First-principles data

According to r2SCAN, the (010) PtSeTe surface [P2_1/m, No. 11] (7.8 Å slab) (remark: doubtful: it includes the strain energy of another functional's geometry) has a surface energy of 0.89 J/m².
According to PBEsol, InSnAuSe3 [Cmcm, No. 63] has a shear modulus (Hill average) of 18.40 GPa, a Young's modulus (Hill average) of 48.04 GPa, a Poisson's ratio (Hill average) of 0.306, a longitudinal speed of sound in a polycrystal of 2.975 km/s, a transverse speed of sound in a polycrystal of 1.573 km/s and an elastic Debye temperature of 179.4 K.
At the GW (G₀W₀@r2SCAN) level, a (010)-cut slab of TlLi2Cl3 (roughly 8 angstroms thick, using the ordered phase's crystallographic axes) shows a calculated smallest direct gap of 6.365 eV.
According to r2SCAN, ZnNaK2F6 [I4/m, No. 87] has a density of states within about 0.4 eV of the Fermi level of 0.527 states/eV per atom.
According to sX-LDA, barium tungsten oxide [C2/c, No. 15] has a calculated widest gap near the Fermi level of 5.895 eV and a calculated gap between filled and empty levels of 5.895 eV.
According to HSE06, the (010) scandium sesquisulfide surface [Fddd, No. 70] (7.7 Å slab) has a surface energy of 0.52 J/m².
According to HSE06, the (010) ordered Cd0.75Hg0.25Se0.25Te0.75 surface [Cm, No. 8] (4.5 Å slab) has a calculated band gap of 2.48 eV.
At the r2SCAN level, a neutral hydrogen vacancy (site 1 of 2) in α-CaB2H8 [Fddd, No. 70] (44 atoms per supercell) shows a net spin moment of the cell of 1 μB.
At the r2SCAN level, a neutral gallium vacancy (site 1 of 4) in AlGa2N3 [Pm, No. 6] (48-atom cell, μi = μi(pure element)) shows a formation energy of 7.42 eV.
At the HSE06 level, the (010) surface of Y2Zr2O7 [C2/m] (14.1 Å film) shows a mean distance to the nearest neighbour of 2.013 Å, a distance between the film's outermost nuclei of 12.98 Å and a shortest distance between two atoms of 1.926 Å.
At the PET-OMAD-S (machine-learned potential) level, Ga6Ir4Y [I-42m, No. 121] shows a bulk modulus of 151 GPa.
At the HSE06 level, Pt2Pd3Fe4 [Imm2, No. 44] (remark: doubtful: it includes the strain energy of another functional's geometry) shows an energy of mixing from Fe4Pd5 and Fe4Pt5 in the I4/mmm structure of -25.30 meV/atom.